Computed values

formula & symmetry & case & functional & median group velocity of heat-carrying phonons along the direction of lowest thermal conductivity [km s⁻¹] & median phonon scattering time for heat-carrying modes in the direction of poorest heat conduction [ps] \\
\hline
ordered Ga$_{0.75}$Al$_{0.25}$Se & #186 & absolute temperature 300 K & r2SCAN+rVV10 & 1.2 & 79 \\